First-principles data

CCSD(T)//PBE0-D3(BJ) gives the gas-phase reaction Hf(CF3)(OMe)3 → Hf(CF3)(OMe)2 + OMe (remark: not checked against measurements; a species has a lower, rearranged form) a ΔH$_{diss}$(298 K) of the bond of 535.0 kJ/mol.